{"compound": "InGa3P3Sb", "space_group": "Cm", "method": "M05", "calculated band gap [eV]": 0.98}